{"compound": "Na3MnAgBi2 intermetallic", "space_group": "C2", "method": "r²SCAN+rVV10", "formation energy [eV/atom]": -0.22}
{"compound": "YScH2Br4", "space_group": "Pm", "method": "derived from G0W0 with the Bethe-Salpeter equation (from r²SCAN)", "calculated mismatch between the optical gap and 4.4 eV [eV]": 0.26}